Calculated properties

Formula  Symmetry  Case  Theory  Calculated bandgap energy [eV]
rhombohedral C1 O1 Zr2  R-3m, no. 166  under uniaxial strain of +0.5% in the [0001] direction  DFT-HSE06  0.00
monoclinic Ge1 Mg2 O6 Si1  C2/m, no. 12  -  DFT-HSE06  5.64
rhombohedral Mo3 W1 Zr2  R-3m, no. 166  -  DFT-HSE06  0.00
tetragonal B7 N1 P6  I-4m2, no. 119  -  DFT-r2SCAN  0.74
Zn3BiI3  Pm  on the lattice of Zn3SbI3  DFT-r2SCAN  0.72
tetragonal Ag1 Cd1 Ge1 Na1 O4  I-4, no. 82  -  GW (G₀W₀@r2SCAN)  2.25
stannite-type Cu2CdSnTe4  -  -  TASK  0.38
trigonal As1 Ba1 Co1 O6  P312, no. 149  constrained to the BaRhAsO6 lattice  DFT-HSE06  1.96